Calculated properties

We ran ωB97M-V//r2SCAN+rVV10 on the reaction O-H* + AlMe3 → O-AlMe2* + CH4 (first ligand exchange) on α-quartz SiO2(10-10) with 7.6 vicinal silanols per nm² (1.31 nm² cell) (remark: r2SCAN+rVV10 missed its lab check on barriers) and found that its activation barrier (from the adsorbed state) is 0.61 eV, its transition-state energy (relative to the separated reactants) is -0.51 eV and its reverse barrier (from the adsorbed products) is 2.43 eV.
When the band of the bend of OH bonded to two Hf (the 3rd highest in wavenumber of 3 such; 4 modes per cell) on hydroxylated m-HfO2(001) with 7.6 bridging OH/nm² (1.1 nm² cell) is calculated with PBEsol (remark: not checked against measurements; less sure, as it couples to atoms that were held; rough, from few k-points), the infrared intensity (per cell, summed over both in-plane directions) is 1900 km/mol.
We ran harmonic transition-state theory on RPBE//rev-vdW-DF2 on the reaction CH3* → CH2* + H* on Si-terminated NbSi2(10-12) precovered with 7.8 CH3 per nm² (1.53 nm² cell) (remark: the surface itself rearranges; an adsorbed state may be short-lived; the layer rearranges into a higher form than its reference, and a lower one may exist; may include a further rebuilding of the surface) and found that its log10 of the backward rate constant in s⁻¹ (300 °C, per site at unit coverages) is 6.5.
When the reaction Si2H6* → 2 SiH3* on Ru(10-15) precovered with 2.4 Me-amd per nm² (1.69 nm² cell, Me-amd: N,N'-dimethylacetamidinate) is calculated with harmonic transition-state theory on rev-vdW-DF2 (remark: this method missed its lab check on clean surfaces' barriers; an adsorbed state may be short-lived; the barrier may be far too high, as the path may not begin at the reactant's lowest pose; only an estimate, as no saddle converged), the log10 of the backward rate constant in s⁻¹ (300 °C, per site at unit coverages) is 1.1.
When a Mo interstitial defect (Mo(i)) in cadmium telluride is calculated with r2SCAN+rVV10, the Bader charge of the Mo atom (defect charge +3) is 0.96 e, the Bader charge of the Mo atom (defect charge +2) is 0.80 e and the Bader charge of the Mo atom (defect charge +1) is 0.52 e.
When an O atom (bonded to 3 Ga; 3.99 Å from the defect) at an O vacancy (charge +2; the missing O was bonded to 3 Ga; nearest metals Ga at 1.9 Å, Ga at 2.1 Å, Ga at 2.4 Å, Ga at 3.5 Å and Ga at 3.5 Å) in amorphous Ga2O3 is calculated with LAK on r2SCAN geometries (remark: such values missed their lab check; a learned potential made the glass), the quadrupole coupling C_Q of ¹⁷O is 4.48 MHz.
When interstitial H in amorphous In-Ga-O with an In/Ga atomic ratio of 2/1 (180-atom sample no. 4) is calculated with HSE06 + transition-state theory with r2SCAN prefactors (remark: a learned potential made the glass; the activation energy is too high, to judge by measurements), the activation energy of the defect's diffusivity (charge +1, 100 to 400 °C) is 1.09 eV and the log10 of the diffusivity's Arrhenius prefactor in cm²/s (charge +1, 100 to 400 °C) is -2.5.
When Zn/O co-doped AlN (4.17% Zn on metal sites, 4.17% O on anion sites) constrained to the flat-layered hexagonal geometry (stress-free, one quasi-random Al46Zn2N46O2 cell) is calculated with r2SCAN+rVV10, the mean Bader charge of Al is 2.53 e, the mean Bader charge of Zn is 1.19 e, the mean Bader charge of N is -2.51 e and the mean Bader charge of O is -1.73 e.
When a Zn–Si defect pair (Zn(Ga)–Si(In)) in CuAu-I ordered In0.5Ga0.5As (In and Ga in alternate (001) planes (the real alloy is mostly random), charge 0, atom: Zn with 4 As at 2.46 to 2.54 Å, part of the defect) is calculated with r2SCAN, the Bader charge of Zn (ground state) is 0.58 e.
When an intermediate minimum on the potential energy surface for the gas-phase ligand exchange WH3(O)Cl + BH3 → WH4(O) + BH2Cl (singlet, with both the old and the new bonds) is calculated with PW6B95-D3(BJ)//ωB97X-D3(BJ) (remark: not checked against measurements), the enthalpy at 298 K relative to the separated reactants is -104.3 kJ/mol.
When vacancy-compensated Ho-doped HfO2 (monoclinic, P21/c) with 18.8% Ho on cation sites and 4.69% vacancies on O sites (stress-free, one quasi-random Hf26Ho6O61 cell) is calculated with r2SCAN+rVV10, the effective coordination number of Ho is 6.6, the mean bond length of Ho is 2.276 Å, the effective coordination number of Hf is 6.4, the mean bond length of Hf is 2.116 Å, the effective coordination number of O is 3.3 and the mean bond length of O is 2.137 Å.
We ran LAK on r2SCAN geometries on an O atom (bonded to 2 In and 1 Ga; 3.74 Å from the defect) at an O vacancy (charge +2; the missing O was bonded to 3 In and 1 Zn; nearest metals Zn at 2.0 Å, In at 2.2 Å, In at 2.6 Å, Zn at 2.8 Å and In at 3.2 Å) in amorphous In-Ga-Zn-O (In:Ga:Zn = 2:1:2) (remark: such values missed their lab check; a learned potential made the glass) and found that its quadrupole coupling C_Q of ¹⁷O is 3.83 MHz.
When the reaction BCl* → B* + Cl* (decomposition of an adsorbed fragment; the group's Cl moves to a surface Ge atom that is bonded to its site) bridging neighbouring atoms of two dimers in one row (Ge and Ge) on otherwise clean germanium (001)-(2×1) surface (2.56 nm² cell) is calculated with r2SCAN+rVV10 (remark: this method missed its lab check on barriers; the reference surface relaxed to a lower form; the surface rearranged as it relaxed), the activation barrier is 1.46 eV and the reverse barrier is 0.90 eV.
When the band of the C-C stretch of CH bonded to two C and Mo (mixed with the bend of CH bonded to two C and Mo; the highest in wavenumber of 3 such; one mode per cell) at the reacting site after the step C5H5* → C5H4* + H* (earlier: Cp is adsorbed alone) on Mo(110) (clean) (1.1 nm² cell) is calculated with r2SCAN+rVV10 (remark: the product may have lower forms), the mean length of the stretching bonds is 1.435 Å, the Cartesian force constant between the bond's two atoms (along the bond) is 25.0 eV/Å² and the share of the named motion in the band is 46 %.
When the clean TaC(100) surface with an adsorbed Sb_5 cluster (unreacted with the surface) is calculated with PBEsol (remark: the same calculation in r2SCAN+rVV10 missed its lab check), the energy of the heaped or upright form less the flat-lying form is 0.17 eV.
We ran transition-state theory on r2SCAN+rVV10 on one triplet O2 molecule in a-GeSe2 (at one cell's bottleneck, in a ring of 10 Ge and 10 Se atoms, centred 2.5 Å from the nearest atom of the undisturbed glass, closest contact O to Se 2.89 Å) (remark: not checked against measurements; a learned potential made the glass; the search can miss sites where the gas takes an electron or reacts; the top is approximate, as no saddle converged; uncertain by an order of magnitude or more; a real film may be far more permeable) and found that its log10 of the permeability in mol/(m s Pa) (that cell's, dilute gas, 25 °C) is -19.2, its log10 of the permeability in mol/(m s Pa) (that cell's, dilute gas, 200 °C) is -17.5 and its log10 of the permeability in mol/(m s Pa) (that cell's, dilute gas, 400 °C) is -16.5.